DFT results

PBEsol run on CuCo in #166 finished: net magnetization = 0.76 μ_B/atom
PET-OMAD-S (machine-learned potential) run on HgKSb in #194, under uniaxial strain of -4.5% in the [1-100] direction finished: mean atomic volume = 33.1 Å3/atom
MACE-MPA-0 (machine-learned potential) run on SnAl3IrMn3 in #187, under biaxial strain of -1.6% in the (0001) plane finished: mean atomic volume = 14.2 Å3/atom
HSEsol run on Cd2SeS in P-4m2, -0.75% biaxial strain in the (001) plane finished: calculated smallest direct gap = 1.542 eV
PBEsol run on Zr3Cl4F2, 2D sheet, +0.75% in-plane uniaxial strain perpendicular to the shortest lattice vector (remark: doubtful) finished: effective mass of electrons = 1.12 m0
SevenNet-0 (machine-learned potential) run on In3AlO6 in #148, R3 configuration, 12% heteroatomic pairs finished: v_t (polycrystal) = 3.034 km s⁻¹, Debye characteristic temperature from elastic data = 441.6 K
r2SCAN run on Ti2ZrPb3O9 in #123 (remark: doubtful) finished: directionally averaged hole effective mass (harmonic mean) = 0.458 m0
TASK run on Cr4AlCuS8 in #216, under 12 GPa pressure finished: net magnetization = 0.86 μ_B/atom
r2SCAN run on Ni3PtRu4 in #123 (remark: doubtful: it includes the strain energy of another functional's geometry) finished: enthalpy of formation = 0.16 eV/atom
PET-OMat-S (machine-learned potential) run on CuPt-ordered Ga2AsSb in R3m, on the lattice of Al2AsSb finished: lowest optical-branch frequency at the BZ center (negative for an imaginary mode) = 49.71 1/cm
PBE+U run on Mn3CoLi2O8 in #160, under biaxial strain of +1% in the (0001) plane finished: net magnetization = 0.43 μ_B/atom
PBE run on Co3Pd2BiAs in Fd-3m finished: maximum local spin moment = 0.920 Bohr magnetons
PBEsol run on Ti2WNbO8 in #8 finished: enthalpy of formation = -2.68 eV/atom
HSE06@PBE run on rocksalt AlN finished: calculated energy gap = 5.81 eV; vs expt.: AlN (wurtzite, P63mc): band gap 6.2 eV (300 K, direct)
SevenNet-0 (machine-learned potential) run on InNi2Sb in #31, [001], [010] shear strain component = +5.4% finished: strain energy = 3.337 meV/atom, shear stress τ = 1.206 GPa
PBE+D3(BJ) run on AlBN2 in #187 (remark: without LO-TO splitting) finished: highest optical phonon frequency at Γ = 1231 1/cm
AM05 run on CuTi in Cmcm finished: density of electronic states g(E) within roughly 0.2 eV on either side of the Fermi level = 1.083 states/eV per atom
rev-vdW-DF2 run on hexagonal graphite (C), under biaxial strain of -0.5% in the (0001) plane finished: lowest optical-branch frequency at the BZ center (negative for an imaginary mode) = 46.99 1/cm
PBEsol run on chalcopyrite SnCdAs2 in #122 finished: G_Hill = 23.80 GPa, E_VRH = 62.38 GPa, elastic stiffness constant C11 = 75.33 GPa, elastic stiffness constant C12 = 44.94 GPa, elastic stiffness constant C13 = 44.79 GPa, elastic stiffness constant C33 = 74.25 GPa; vs expt.: Young's modulus 75 GPa
WC run on HfSi2O6 in C222, -1.6% biaxial strain in the (100) plane finished: effective mass of electrons = 0.56 m0
PBE+D3(BJ) run on B3P2Sb in Imm2 finished: mean atomic volume = 13.3 Å3/atom
PBEsol run on La3PbAs3S in #187 finished: ρ_calc = 5.613 g/cm³, mean nearest-neighbour (NN) spacing = 2.880 Å, lattice parameter a = 5.065 Å, unit-cell parameter c = 11.72 Å, mean distance between the lead site and the 3 closest atoms = 2.925 Å
optB88-vdW run on Mo3WTe8 in #25, under uniaxial strain of +2% in the [001] direction finished: calculated energy gap = 0.71 eV
PBE run on La2AgInSb4 in P-4m2 finished: mean atomic volume = 28.1 Å3/atom